Computed values

Task: estimate the transition-state theory on r2SCAN+rVV10 result for the reaction Ta-N + CH3OH → Ta-OCH3 + H-N of one molecule with one Ta-N bond in Ta3N5 in the amorphous state (for one 2.11 Å bond chosen for a low-energy transition state, attacked Ta bonded to 6 N, leaving N bonded to 4 Ta at 95°, 119° and 148° to that bond) (remark: not checked against measurements; a learned potential made the glass; other bonds change too; the search is unsure in glasses with a metal; the attacked bond doesn't fully break; no tunnelling or back reaction).
Answer: base-10 logarithm of the unimolecular rate constant in s⁻¹ for reaction of the pre-reactive complex at 400 °C 9.3, log10 of the reaction rate per bond in s⁻¹ at 400 °C, in equilibrium with the gas at 1 bar -5.7, base-10 logarithm of the unimolecular rate constant in s⁻¹ for reaction of the pre-reactive complex at 900 °C 11.0 and log10 of the reaction rate per bond in s⁻¹ at 900 °C, in equilibrium with the gas at 1 bar -1.9

Q: What does rev-vdW-DF2 + harmonic transition-state theory give for outward B diffusion at the Mo/Si-terminated (110) facet of tetragonal MoSi2 (1.9 B atoms/nm², from the most stable subsurface site within 2.15 Å of the surface to the most stable surface site) (remark: not checked against measurements; metastable, as a structure with a displaced host atom lies lower; the highest saddle may be that of a move along the surface; the saddle leads to a state with a displaced host atom)?
A: The lg(k/s⁻¹) at 200 °C is 10.8, the lg(k/s⁻¹) at 300 °C is 11.2 and the lg(k/s⁻¹) at 400 °C is 11.5.